DFT results

* fourth transition state in the aqueous oxidation of the Si-Si bond of SiF3-SiH3 (a cluster model of silicon) by HO2⁻, 3 further explicit waters, etchant at 1 mol/L, multistep oxidation; at this point: Si-O forms, Si-Si breaks, O-O breaks and H transfer: ωB97M-V/SMD//B3LYP-D4 Si-Si WBO (bond to leaving group) 0.63, intrinsic atomic orbital partial charge on the central silicon atom 1.77 e, partial charge on the leaving silicon from intrinsic atomic orbital analysis 0.30 e
* second intermediate in the aqueous cleavage of the Si-Si bond of Si(OH)F-Si on an edge of a ten-atom cage cut from silicon and capped with H, as on a (100) face (a cluster model of silicon) by acid hydrolysis with H3O⁺, 3 further explicit waters, etchant at 1 mol/L, associative path; at this point: adduct: ωB97M-V/SMD//B3LYP-D4 Si-Si WBO (bond to leaving group) 0.77, intrinsic atomic orbital partial charge on the central silicon atom 1.27 e, partial charge on the leaving silicon from intrinsic atomic orbital analysis -0.13 e